{"formula": "intermetallic BaPb3Sn2", "sg": "P-3m1, trigonal", "xc": "r2SCAN", "crystal density [g/cm3]": 8.49, "E_compound − E_competing phases [meV/atom]": 38, "cohesive energy per atom [eV/atom]": 3.14, "DOS(E_F) [per eV per atom]": 0.49}
{"formula": "C11b FeAl2", "xc": "r2SCAN", "crystal density [g/cm3]": 4.81, "cohesive energy per atom [eV/atom]": 4.21, "DOS(E_F) [per eV per atom]": 0.01}
{"formula": "YSBr", "sg": "Pmmn, orthorhombic", "xc": "r2SCAN", "crystal density [g/cm3]": 3.59, "E_compound − E_competing phases [meV/atom]": -17, "cohesive energy per atom [eV/atom]": 5.12, "measured": "density = 3.79 g/cm³ (FeOCl type, X-ray density)"}
{"formula": "bulk Janus 2H-molybdenum sulfoselenide", "xc": "r2SCAN", "crystal density [g/cm3]": 5.67, "E_compound − E_competing phases [meV/atom]": 8, "cohesive energy per atom [eV/atom]": 4.56}
{"formula": "Tl2TeSe2", "sg": "Imm2, orthorhombic", "xc": "r2SCAN+rVV10", "crystal density [g/cm3]": 7.74, "cohesive energy per atom [eV/atom]": 2.81, "DOS(E_F) [per eV per atom]": 0.031}
{"formula": "aluminum trifluoride", "sg": "Imma, orthorhombic", "xc": "r2SCAN", "crystal density [g/cm3]": 2.92, "E_compound − E_competing phases [meV/atom]": 46, "cohesive energy per atom [eV/atom]": 5.38, "measured": "AlF3 (R-3c): density = 3.197 g/cm³ (293 K), cohesive energy = 5.35 eV per atom (heats of formation)"}
{"formula": "intermetallic BaPt2Cd4", "sg": "P4_2/mnm, tetragonal", "xc": "r2SCAN", "crystal density [g/cm3]": 10.22, "E_compound − E_competing phases [meV/atom]": -43, "cohesive energy per atom [eV/atom]": 3.07, "DOS(E_F) [per eV per atom]": 0.33}
{"formula": "pyroxene-type BiGaO3", "xc": "r2SCAN", "crystal density [g/cm3]": 7.80, "E_compound − E_competing phases [meV/atom]": 16, "cohesive energy per atom [eV/atom]": 4.41}
{"formula": "tetrapotassium orthosilicate", "sg": "P2_1/c, monoclinic", "xc": "r2SCAN", "crystal density [g/cm3]": 2.62, "E_compound − E_competing phases [meV/atom]": -43, "cohesive energy per atom [eV/atom]": 4.37}
{"formula": "scandium gold germanide ScAuGe", "sg": "P6_3mc, hexagonal", "xc": "r2SCAN", "crystal density [g/cm3]": 9.34, "E_compound − E_competing phases [meV/atom]": -53, "cohesive energy per atom [eV/atom]": 4.55, "DOS(E_F) [per eV per atom]": 0.14}
{"formula": "Rb3AuSiF6", "sg": "P4/mbm", "xc": "r2SCAN", "crystal density [g/cm3]": 4.32, "E_compound − E_competing phases [meV/atom]": 129, "cohesive energy per atom [eV/atom]": 4.19}
{"formula": "WO2F", "sg": "P4/mmm, tetragonal", "xc": "r2SCAN+rVV10", "crystal density [g/cm3]": 6.81, "E_compound − E_competing phases [meV/atom]": 114, "cohesive energy per atom [eV/atom]": 6.09, "DOS(E_F) [per eV per atom]": 0.33}
{"formula": "intermetallic ScNi2Pb", "sg": "Fm-3m, cubic", "xc": "r2SCAN", "crystal density [g/cm3]": 9.79, "E_compound − E_competing phases [meV/atom]": 76, "cohesive energy per atom [eV/atom]": 4.33, "DOS(E_F) [per eV per atom]": 0.55}
{"formula": "strontium tungsten nitride Sr3WN4", "sg": "P-42_1c, tetragonal", "xc": "r2SCAN", "crystal density [g/cm3]": 6.02, "E_compound − E_competing phases [meV/atom]": 139, "cohesive energy per atom [eV/atom]": 5.11}
{"formula": "cesium tin sulfide Cs2Sn2S5", "sg": "P-43m, cubic", "xc": "r2SCAN+rVV10", "crystal density [g/cm3]": 3.11, "E_compound − E_competing phases [meV/atom]": 63, "cohesive energy per atom [eV/atom]": 3.54}
{"formula": "Li4Ge4Te3Se3", "sg": "Cm, monoclinic", "xc": "r2SCAN+rVV10", "crystal density [g/cm3]": 4.92, "E_compound − E_competing phases [meV/atom]": 62, "cohesive energy per atom [eV/atom]": 3.36}